According to ωB97X-D3(BJ), the gas-phase reaction Hf(CH3)2Cp2 + Si(O)(OSiH3)3 → Hf(CH2)(CH3)Cp2 + Si(OH)(OSiH3)3 (second reactant: a molecular model of a non-bridging oxygen, which is an Si-O radical; surface modeled: silica) has a first product's Hirshfeld charge on hafnium of 0.51 e, a length of the newly formed O–H bond in the second product of 0.96 angstrom, a Mayer bond order of the new O-H bond in the second product of 0.93 and a Hirshfeld partial charge on O at the reaction center of the second product of -0.31 e.